DFT results

## ZrPtS4 in P2/m
PBE results
calculated minimum direct band gap: 0.825 eV